Calculated properties

cubic GaSb (gallium antimonide) [F4̄3m] (tensile axis ∥ [100], all other σij = 0) was studied in r²SCAN (remark: on a k-mesh that may miss the band edges), where its calculated band-gap energy at 0% tensile elongation equals 0.38 eV, its calculated band-gap energy at 1% tensile elongation equals 0.32 eV, its calculated band-gap energy at 2.5% tensile elongation equals 0.23 eV, its calculated band-gap energy at 5% tensile elongation equals 0.00 eV, its calculated band-gap energy at 7.5% tensile elongation equals 0.00 eV and its calculated band-gap energy at 10% tensile elongation equals 0.00 eV.